First-principles data

| formula | space group | system | theory | N↑ − N↓ in the atom's Voronoi cell [electrons] |
|---|---|---|---|---|
| 4H-silicon carbide | P6_3mc | point defect Pd_{Si}, 4H polytype, charge -1, spin 3/2, on the hexagonal site of Si, about C3v symmetry, nucleus: Pd with 4 C at 2.08 to 2.09 Å, part of the defect and with the most spin | PBEsol on HSE06 geometries | 0.884 |